First-principles data

CuZn, (110) surface slab, thickness of about 8 Å, with substitution of the outermost Cu by Ti
functional: PBE
average DOS within approximately ±0.2 eV of the Fermi level: 1.073 states/eV per atom

AuPt, (110) film, about 8 Å thick, with Ti for the outermost Au
functional: PBE
average DOS within approximately ±0.2 eV of the Fermi level: 0.857 states/eV per atom

NiCu6 in C2/m
functional: PBEsol
average DOS within approximately ±0.2 eV of the Fermi level: 0.419 states/eV per atom

MnGe in P213, (001) surface, 9.4 Å film
functional: PBEsol
remark: doubtful
average DOS within approximately ±0.2 eV of the Fermi level: 0.731 states/eV per atom

CoP, (100) surface slab, thickness of about 8 Å, with substitution of the outermost P by B
functional: rSCAN
average DOS within approximately ±0.2 eV of the Fermi level: 0.561 states/eV per atom

orthorhombic MgAlB4 in #71, (100) face, film thickness 6.1 Å
functional: LDA
average DOS within approximately ±0.2 eV of the Fermi level: 0.282 states/eV per atom

orthorhombic MnNi2Ge2 in #63, (001) face, film thickness 9.9 Å
functional: PBEsol
average DOS within approximately ±0.2 eV of the Fermi level: 0.609 states/eV per atom
spin polarization around the Fermi energy: -9.20 %
maximum local spin moment: 3.230 μB

cubic ScGa in #221
functional: r2SCAN
average DOS within approximately ±0.2 eV of the Fermi level: 0.421 states/eV per atom
Fermi velocity averaged over the Fermi surface: 4.489 10⁵ m/s

VPt2, (001) film, about 13 Å thick, with Ni for the outermost Pt
functional: rev-vdW-DF2
average DOS within approximately ±0.2 eV of the Fermi level: 1.289 states/eV per atom
spin polarization around the Fermi energy: 0.74 %
maximum local spin moment: 0.233 μB

monoclinic ordered NiGe0.5Si0.5 in #11, (010) face, film thickness 3.4 Å
functional: PBE
average DOS within approximately ±0.2 eV of the Fermi level: 0.607 states/eV per atom

monoclinic HfTiGeSi3 in #5, (100) face, film thickness 4.3 Å
functional: LDA
remark: doubtful
average DOS within approximately ±0.2 eV of the Fermi level: 0.612 states/eV per atom

rhombohedral NbSiC2 in #160, (11-20) face, film thickness 4.8 Å
functional: PBEsol
average DOS within approximately ±0.2 eV of the Fermi level: 0.269 states/eV per atom